Simulation summary

CCHCHCC* fragmentation step giving CHCHC* + C2* on an Ru(10$\bar{1}$5) slab | harmonic transition-state theory on rev-vdW-DF2 (remark: this method missed its lab check on barriers) | log10 of the forward rate constant in s⁻¹ (200 °C): 3.6 | log10 of the forward rate constant in s⁻¹ (300 °C): 5.4 | log10 of the forward rate constant in s⁻¹ (400 °C): 6.6 | log10 of the backward rate constant in s⁻¹ (300 °C, per site at unit coverages): 2.5
reaction of adsorbed cyclo[CH(O)CHCHCHCH] with adsorbed O to adsorbed cyclo[CCHCH(O)CHCH] and OH on Mo(321) | harmonic transition-state theory on RPBE//rev-vdW-DF2 | log10 of the forward rate constant in s⁻¹ (200 °C, per site at unit coverages): -2.4 | log10 of the forward rate constant in s⁻¹ (300 °C, per site at unit coverages): 0.3 | log10 of the forward rate constant in s⁻¹ (400 °C, per site at unit coverages): 2.2 | log10 of the backward rate constant in s⁻¹ (300 °C, per site at unit coverages): 7.1